Simulation summary

barium cobalt aluminum fluoride (Ba₂Co₂AlF₁₁) in P3₂ by r2SCAN+U, with HSE06's ε∞ → maximum thickness-extensional electromechanical coupling k_t² 6.0 %, maximum longitudinal piezoelectric voltage coefficient 165.0 mV m/N, maximum energy harvesting figure of merit e31,f²/ε 4.2 GPa, highest piezoelectric coupling k² for thickness-shear vibration 9.8 %
InCrTeO₆ in P-31c by a symmetry test for piezoelectricity → maximum thickness-extensional electromechanical coupling k_t² 0.0 %, maximum longitudinal piezoelectric coefficient d_33 0.0 pC/N, magnitude of the longitudinal piezoelectric coefficient d_33 along c 0.0 pC/N, maximum longitudinal piezoelectric stress coefficient 0.00 C/m², max. clamped-film piezoelectric constant e31,f 0.00 C/m², maximum longitudinal piezoelectric voltage coefficient 0.0 mV m/N
hafnium vanadium oxide (HfV₂O₆) in P4₂/mnm by a symmetry test for piezoelectricity → maximum thickness-extensional electromechanical coupling k_t² 0.0 %, maximum longitudinal piezoelectric coefficient d_33 0.0 pC/N, magnitude of the longitudinal piezoelectric coefficient d_33 along c 0.0 pC/N, maximum longitudinal piezoelectric stress coefficient 0.00 C/m², max. clamped-film piezoelectric constant e31,f 0.00 C/m², maximum longitudinal piezoelectric voltage coefficient 0.0 mV m/N
zinc manganese sulfide (Zn₃MnS₄) in P3m1 by r2SCAN, with HSE06's ε∞ → maximum thickness-extensional electromechanical coupling k_t² 0.3 %, maximum longitudinal piezoelectric voltage coefficient 32.4 mV m/N, maximum energy harvesting figure of merit e31,f²/ε 0.6 GPa, highest piezoelectric coupling k² for thickness-shear vibration 0.8 %
MgZn4O5 in P3m1 by DFT (r2SCAN) → maximum thickness-extensional electromechanical coupling k_t² 10.7 %, maximum longitudinal piezoelectric coefficient d_33 13.2 pC/N, maximum longitudinal piezoelectric stress coefficient 1.37 C/m², max. clamped-film piezoelectric constant e31,f 1.34 C/m², maximum longitudinal piezoelectric voltage coefficient 128.7 mV m/N, maximum energy harvesting figure of merit e31,f²/ε 21.1 GPa
Ga₃SiCN₃ in Pmn2₁ by DFT (r2SCAN) → maximum thickness-extensional electromechanical coupling k_t² 0.8 %, maximum longitudinal piezoelectric coefficient d_33 1.7 pC/N, maximum longitudinal piezoelectric stress coefficient 0.59 C/m², max. clamped-film piezoelectric constant e31,f 0.53 C/m², maximum longitudinal piezoelectric voltage coefficient 18.0 mV m/N, maximum energy harvesting figure of merit e31,f²/ε 3.0 GPa
calcium cadmium telluride (Ca₃CdTe₄) in P-43m by r2SCAN+rVV10 → maximum thickness-extensional electromechanical coupling k_t² 2.3 %, maximum longitudinal piezoelectric coefficient d_33 18.7 pC/N, maximum longitudinal piezoelectric stress coefficient 0.24 C/m², max. clamped-film piezoelectric constant e31,f 0.29 C/m², maximum longitudinal piezoelectric voltage coefficient 269.8 mV m/N, maximum energy harvesting figure of merit e31,f²/ε 1.3 GPa
barium aluminum vanadium fluoride (Ba₂AlV₂F₁₁) in P3₂ by r2SCAN+U, with HSE06's ε∞ → maximum thickness-extensional electromechanical coupling k_t² 7.7 %, maximum longitudinal piezoelectric voltage coefficient 205.8 mV m/N, maximum energy harvesting figure of merit e31,f²/ε 3.4 GPa, highest piezoelectric coupling k² for thickness-shear vibration 9.3 %
SrCaLaBiO6 in Pc by DFT (r2SCAN) → maximum thickness-extensional electromechanical coupling k_t² 0.26 %, maximum longitudinal piezoelectric coefficient d_33 2.4 pC/N, maximum longitudinal piezoelectric stress coefficient 0.29 C/m², max. clamped-film piezoelectric constant e31,f 0.30 C/m², maximum longitudinal piezoelectric voltage coefficient 13.5 mV m/N, maximum energy harvesting figure of merit e31,f²/ε 0.5 GPa
C-type aluminium metaphosphate by DFT (r2SCAN) → maximum thickness-extensional electromechanical coupling k_t² 0.0 %, maximum longitudinal piezoelectric coefficient d_33 0.2 pC/N, maximum longitudinal piezoelectric stress coefficient 0.03 C/m², max. clamped-film piezoelectric constant e31,f 0.04 C/m², maximum longitudinal piezoelectric voltage coefficient 4.2 mV m/N, maximum energy harvesting figure of merit e31,f²/ε 0.0 GPa
calcium vanadium oxide (Ca₃VO₆) in Cmc2₁ by r2SCAN, with HSE06's ε∞ → maximum thickness-extensional electromechanical coupling k_t² 0.8 %, maximum longitudinal piezoelectric voltage coefficient 29.1 mV m/N, maximum energy harvesting figure of merit e31,f²/ε 0.8 GPa, highest piezoelectric coupling k² for thickness-shear vibration 0.7 %
Sm3GaS6 in Cmc21 by DFT (r2SCAN) → maximum thickness-extensional electromechanical coupling k_t² 0.1 %, maximum longitudinal piezoelectric coefficient d_33 1.4 pC/N, maximum longitudinal piezoelectric stress coefficient 0.09 C/m², max. clamped-film piezoelectric constant e31,f 0.19 C/m², maximum longitudinal piezoelectric voltage coefficient 11.9 mV m/N, maximum energy harvesting figure of merit e31,f²/ε 0.3 GPa